{"compound": "cubic Ca6PdO8", "space_group": "Fm-3m, no. 225", "system": "for T = 600 K", "method": "r2SCAN", "wavenumber below which vibrational modes carry 50% of the heat current [cm^-1]": 80, "wavenumber below which vibrational modes carry 90% of the heat current [cm^-1]": 247}
{"compound": "MgAlON", "space_group": "Pca21", "system": "at 600 K", "method": "r2SCAN", "wavenumber below which vibrational modes carry 50% of the heat current [cm^-1]": 145, "wavenumber below which vibrational modes carry 90% of the heat current [cm^-1]": 370}
{"compound": "monoclinic Ni3PdSi4", "space_group": "P21/m, no. 11", "system": "for T = 300 K", "method": "r2SCAN", "wavenumber below which vibrational modes carry 50% of the heat current [cm^-1]": 66, "wavenumber below which vibrational modes carry 90% of the heat current [cm^-1]": 135}
{"compound": "rhombohedral Sc2TiVO6", "space_group": "R3, no. 146", "system": "for T = 300 K", "method": "r2SCAN+U", "wavenumber below which vibrational modes carry 50% of the heat current [cm^-1]": 85, "wavenumber below which vibrational modes carry 90% of the heat current [cm^-1]": 206}
{"compound": "monoclinic AgAsO4", "space_group": "C2/c, no. 15", "system": "for T = 600 K", "method": "r2SCAN", "wavenumber below which vibrational modes carry 50% of the heat current [cm^-1]": 52, "wavenumber below which vibrational modes carry 90% of the heat current [cm^-1]": 195}
{"compound": "rhombohedral BaCaF2", "space_group": "R-3m, no. 166", "system": "for T = 300 K", "method": "r2SCAN", "wavenumber below which vibrational modes carry 50% of the heat current [cm^-1]": 39, "wavenumber below which vibrational modes carry 90% of the heat current [cm^-1]": 91}
{"compound": "monoclinic Cs2La2CeS6", "space_group": "C2/m, no. 12", "system": "for T = 300 K", "method": "r2SCAN+rVV10", "wavenumber below which vibrational modes carry 50% of the heat current [cm^-1]": 59, "wavenumber below which vibrational modes carry 90% of the heat current [cm^-1]": 114}
{"compound": "orthorhombic AgScTe2O8", "space_group": "Cmmm, no. 65", "system": "for T = 300 K", "method": "r2SCAN", "wavenumber below which vibrational modes carry 50% of the heat current [cm^-1]": 73, "wavenumber below which vibrational modes carry 90% of the heat current [cm^-1]": 219}
{"compound": "hexagonal CsV3O6(SeO3)2", "space_group": "P63, no. 173", "system": "for T = 600 K", "method": "r2SCAN", "wavenumber below which vibrational modes carry 50% of the heat current [cm^-1]": 45, "wavenumber below which vibrational modes carry 90% of the heat current [cm^-1]": 326}
{"compound": "half-Heusler TiPtSn", "space_group": "F-43m", "system": "at 600 K", "method": "r2SCAN", "wavenumber below which vibrational modes carry 50% of the heat current [cm^-1]": 53, "wavenumber below which vibrational modes carry 90% of the heat current [cm^-1]": 117}
{"compound": "M'-LuTaO4", "system": "for T = 300 K", "method": "r2SCAN", "wavenumber below which vibrational modes carry 50% of the heat current [cm^-1]": 70, "wavenumber below which vibrational modes carry 90% of the heat current [cm^-1]": 353}
{"compound": "hexagonal Mg2Sn3O8", "space_group": "P63mc, no. 186", "system": "for T = 300 K", "method": "r2SCAN", "wavenumber below which vibrational modes carry 50% of the heat current [cm^-1]": 65, "wavenumber below which vibrational modes carry 90% of the heat current [cm^-1]": 156}
{"compound": "Zn2SiO4", "space_group": "R-3", "system": "at 600 K", "method": "r2SCAN", "wavenumber below which vibrational modes carry 50% of the heat current [cm^-1]": 54, "wavenumber below which vibrational modes carry 90% of the heat current [cm^-1]": 117}
{"compound": "monoclinic La15GdO24", "space_group": "C2, no. 5", "system": "for T = 600 K", "method": "r2SCAN", "wavenumber below which vibrational modes carry 50% of the heat current [cm^-1]": 46, "wavenumber below which vibrational modes carry 90% of the heat current [cm^-1]": 101}
{"compound": "NiAs-type MgSe", "system": "for T = 300 K", "method": "r2SCAN", "wavenumber below which vibrational modes carry 50% of the heat current [cm^-1]": 93, "wavenumber below which vibrational modes carry 90% of the heat current [cm^-1]": 181}
{"compound": "In5S5Br", "space_group": "Pmn21", "system": "at 300 K", "method": "r2SCAN", "wavenumber below which vibrational modes carry 50% of the heat current [cm^-1]": 49, "wavenumber below which vibrational modes carry 90% of the heat current [cm^-1]": 166}
{"compound": "monoclinic Ba2SrCaSe4", "space_group": "P2/m, no. 10", "system": "for T = 600 K", "method": "r2SCAN+rVV10", "wavenumber below which vibrational modes carry 50% of the heat current [cm^-1]": 45, "wavenumber below which vibrational modes carry 90% of the heat current [cm^-1]": 95}
{"compound": "orthorhombic SrNi2Fe(PO4)3", "space_group": "Imma, no. 74", "system": "for T = 600 K", "method": "r2SCAN+U", "wavenumber below which vibrational modes carry 50% of the heat current [cm^-1]": 62, "wavenumber below which vibrational modes carry 90% of the heat current [cm^-1]": 227}
{"compound": "trigonal MnPtTeO6", "space_group": "P-31c, no. 163", "system": "for T = 300 K", "method": "r2SCAN+U", "wavenumber below which vibrational modes carry 50% of the heat current [cm^-1]": 71, "wavenumber below which vibrational modes carry 90% of the heat current [cm^-1]": 145}
{"compound": "monoclinic Na5PaS5", "space_group": "C2/m, no. 12", "system": "for T = 300 K", "method": "r2SCAN", "wavenumber below which vibrational modes carry 50% of the heat current [cm^-1]": 42, "wavenumber below which vibrational modes carry 90% of the heat current [cm^-1]": 142}
{"compound": "monoclinic YScO2(O2)", "space_group": "Cm, no. 8", "system": "for T = 300 K", "method": "r2SCAN", "wavenumber below which vibrational modes carry 50% of the heat current [cm^-1]": 95, "wavenumber below which vibrational modes carry 90% of the heat current [cm^-1]": 217}
{"compound": "Na4IrO4", "space_group": "I4/m", "system": "at 300 K", "method": "r2SCAN", "wavenumber below which vibrational modes carry 50% of the heat current [cm^-1]": 62, "wavenumber below which vibrational modes carry 90% of the heat current [cm^-1]": 183}
{"compound": "rhombohedral Ag4GeP10", "space_group": "R3m, no. 160", "system": "for T = 600 K", "method": "r2SCAN", "wavenumber below which vibrational modes carry 50% of the heat current [cm^-1]": 34, "wavenumber below which vibrational modes carry 90% of the heat current [cm^-1]": 131}
{"compound": "monoclinic InAl2As3", "space_group": "Cc, no. 9", "system": "for T = 600 K", "method": "r2SCAN+rVV10", "wavenumber below which vibrational modes carry 50% of the heat current [cm^-1]": 40, "wavenumber below which vibrational modes carry 90% of the heat current [cm^-1]": 109}
{"compound": "tetragonal MnGaMoO6", "space_group": "P42nm, no. 102", "system": "for T = 300 K", "method": "r2SCAN+U", "wavenumber below which vibrational modes carry 50% of the heat current [cm^-1]": 92, "wavenumber below which vibrational modes carry 90% of the heat current [cm^-1]": 220}
{"compound": "monoclinic Mn2P2S7", "space_group": "C2, no. 5", "system": "for T = 600 K", "method": "r2SCAN", "wavenumber below which vibrational modes carry 50% of the heat current [cm^-1]": 33, "wavenumber below which vibrational modes carry 90% of the heat current [cm^-1]": 76}
{"compound": "SnTeSe4", "space_group": "P2/m", "system": "at 300 K", "method": "r2SCAN+rVV10", "wavenumber below which vibrational modes carry 50% of the heat current [cm^-1]": 36, "wavenumber below which vibrational modes carry 90% of the heat current [cm^-1]": 100}
{"compound": "monoclinic Sr3CoRuO6", "space_group": "C2/c, no. 15", "system": "for T = 600 K", "method": "r2SCAN+U", "wavenumber below which vibrational modes carry 50% of the heat current [cm^-1]": 58, "wavenumber below which vibrational modes carry 90% of the heat current [cm^-1]": 179}
{"compound": "BaAu2SiTe4", "space_group": "I222", "system": "at 300 K", "method": "r2SCAN+rVV10", "wavenumber below which vibrational modes carry 50% of the heat current [cm^-1]": 24, "wavenumber below which vibrational modes carry 90% of the heat current [cm^-1]": 70}
{"compound": "body-centered cubic Mo", "system": "for T = 600 K", "method": "r2SCAN", "wavenumber below which vibrational modes carry 50% of the heat current [cm^-1]": 148, "wavenumber below which vibrational modes carry 90% of the heat current [cm^-1]": 212}
{"compound": "monoclinic FeP3O11", "space_group": "C2/c, no. 15", "system": "for T = 300 K", "method": "r2SCAN+U", "wavenumber below which vibrational modes carry 50% of the heat current [cm^-1]": 47, "wavenumber below which vibrational modes carry 90% of the heat current [cm^-1]": 169}
{"compound": "cubic ZrFeRhAl", "space_group": "F-43m, no. 216", "system": "for T = 300 K", "method": "r2SCAN", "wavenumber below which vibrational modes carry 50% of the heat current [cm^-1]": 103, "wavenumber below which vibrational modes carry 90% of the heat current [cm^-1]": 212}